DFT results

molybdenite (MoS₂) (P6₃/mmc, no. 194), Mo-site Ta, growth conditions most conducive to defect formation
functional: r2SCAN+rVV10 with HSE06 band edges
remark: The perfect crystal gains by a distortion that a defect or a carrier set off in another calculation, so it is probably unstable at 0 K, and these numbers are for the undistorted form
ΔHf (EF = E_VBM + Eg/2): -0.38 eV

CaMg₃GeN₄ (Cm, no. 8), Ca vacancy, chemical potential limit: equilibrium with host decomposition phases
functional: r2SCAN with HSE06 band edges
ΔHf (EF = E_VBM + Eg/2): 3.51 eV

ordered ZnTe₀.₅Se₀.₅ (P3m1, no. 156), Se vacancy, growth conditions most conducive to defect formation
functional: r2SCAN+rVV10 with HSE06 band edges
ΔHf (EF = E_VBM + Eg/2): 2.10 eV

Li₄P₂S₆ (P3̄m1, no. 164), S-site Br, Wyckoff position 6i (0.23, 0.77, 0.24), at the chemical potential limit that most favours the defect
functional: r2SCAN with HSE06 band edges
ΔHf (EF = E_VBM + Eg/2): 1.62 eV